Calculated properties

- Sc₂Ge₂S₅ [No. 164]: HSE06 hybrid DFT calculated minimum direct band gap 1.370 eV